one-shot HSE06 on r2SCAN+rVV10 orbitals and geometries gives a free-standing (100) film of 6 cation layers cut from rutile (P42/mnm) TiO2 (2×2 cell, with 8 H2O taken up on each face per 54 Å² cell) (remark: not checked against measurements; these methods wrongly put other TiO2 phases below rutile) an E − E(bulk P42/mnm rutile + free H₂O) at 0 K of -215.5 meV per cation.